Simulation summary

formula; system; theory; remark; segregation energy from a substitutional site in bulk RhAl (negative if bound) [eV]
Σ3 (112)[11̄0] symmetric tilt CSL boundary in CsCl-type RhAl with Rh substituted by Ti; substituting on the most compressed Rh site, one solute atom per 0.87 nm²; DFT (r2SCAN); not checked against measurements; -0.06